ZrNb2Mo2 (space group Cmcm), (001) surface, 9.3 Å film
functional: DFT-LDA
DOS within ~0.2 eV of EF: 1.169 states/eV per atom

SrSb2Se4 (space group Fdd2), neutral Sr vacancy, 28-atom cell
functional: DFT (r2SCAN)
mean outward relaxation of the nearest neighbours around the defect: 0.014 Å
displacement d_max of the most displaced host atom: 0.671 Å